{"formula": "tetragonal GeO₂", "case": "point defect Ni_Ge, charge -1, spin 1/2, about D2h symmetry, nucleus: Ge with 6 O at 1.85 to 1.92 Å, 2.84 Å from the atom with the most spin, mean of 2 alike", "xc": "DFT-HSE06", "remark": "the isotropic part lacks core polarization", "⁷³Ge hyperfine principal value A1 (ordered by increasing magnitude) [MHz]": -0.29, "⁷³Ge A-tensor principal component (second largest in magnitude) [MHz]": -0.37, "largest-magnitude principal value of the ⁷³Ge hyperfine tensor [MHz]": -0.72}
{"formula": "Ge", "case": "point defect Au_Ge, at the measured lattice, charge 0, spin 1/2, about Cs symmetry, nucleus: Ge with 4 Ge at 2.44 to 2.45 Å, 2.44 Å from the atom with the most spin, mean of 2 alike", "xc": "DFT-HSE06", "remark": "sensitive to the k-mesh; rough, as it's sensitive to the k-mesh; the isotropic part lacks core polarization", "⁷³Ge hyperfine principal value A1 (ordered by increasing magnitude) [MHz]": -3.58, "⁷³Ge A-tensor principal component (second largest in magnitude) [MHz]": -4.10, "largest-magnitude principal value of the ⁷³Ge hyperfine tensor [MHz]": -11.0}